Simulation summary

Compound & Symmetry & Functional & Result \\
\hline
C25H31O2Rh & P1 & HSE06 & calculated direct band gap 3.49 eV; bandgap calculated with spin–orbit coupling (SOC) 3.48 eV \\
C13H16S5 & P21 & HSE06 & calculated direct band gap 2.85 eV; bandgap calculated with spin–orbit coupling (SOC) 2.83 eV \\
Ge2Ta2O7 & Cmc21 & r²SCAN & calculated direct band gap 2.75 eV; bandgap calculated with spin–orbit coupling (SOC) 2.25 eV \\
MnVCl6 & P1 & r2SCAN+U+rVV10 & calculated direct band gap 0.47 eV \\
Sc6IrO12 & R-3 & HSE06 & calculated direct band gap 2.13 eV \\
Na3Ag3P2 & R-3m & HSE06 & calculated direct band gap 1.09 eV; bandgap calculated with spin–orbit coupling (SOC) 0.78 eV \\
KZrF5·H2O & P21/c & HSE06 & calculated direct band gap 8.29 eV; bandgap calculated with spin–orbit coupling (SOC) 8.27 eV \\
W4O4(PO4)5 & Cc & HSE06 & calculated direct band gap 1.29 eV \\